r2SCAN+rVV10, against HSE06's band edges run on Cs4S3Sb4Se4Te [P-1], substitutional Sn on the Sb site (SnSb) finished: EA − EV = 0.92 eV, depth of the defect's deepest level from the nearer band edge = 0.92 eV
r2SCAN+rVV10, against HSE06's band edges run on GaC2H6TeI [P1], substitutional Zn on the Ga site (ZnGa) finished: EA − EV = 0.67 eV, depth of the defect's deepest level from the nearer band edge = 0.67 eV, acceptor-related emission peak energy = 1.25 eV, classical carrier capture barrier ΔEb = 2.36 eV
r2SCAN, against HSE06's band edges run on Al2MgN4Si [Pc], F in an interstitial position (F_i) finished: EA − EV = 1.61 eV, depth of the defect's deepest level from the nearer band edge = 1.61 eV
r2SCAN+rVV10, against HSE06's band edges run on Be3Te4Zn [Pmn2_1], substitutional Sb on the Te site (SbTe) finished: EA − EV = 0.47 eV, depth of the defect's deepest level from the nearer band edge = 0.47 eV
r2SCAN, against HSE06's band edges run on Ag2AlBO4 [I-4], Ag vacancy finished: EA − EV = 1.14 eV, depth of the defect's deepest level from the nearer band edge = 1.14 eV
a hydrogen-like model (on r2SCAN's band mass) run on As4Ba3Cu6Mg6P8Sr6 [C2/m], vacancy on the Cu sublattice (VCu) (remark: a hydrogen-like estimate) finished: EA − EV = 0.02 eV, depth of the defect's deepest level from the nearer band edge = 0.02 eV
r2SCAN+rVV10, against HSE06's band edges run on Sr3PBr3 [I4132], Rb on Sr's site finished: EA − EV = 0.99 eV, depth of the defect's deepest level from the nearer band edge = 0.99 eV, acceptor-related emission peak energy = 1.31 eV, classical carrier capture barrier ΔEb = 1.05 eV
r2SCAN+rVV10, against HSE06's band edges run on CsAlTe2 [C2/c], Be on Al's site finished: EA − EV = 0.93 eV, depth of the defect's deepest level from the nearer band edge = 0.93 eV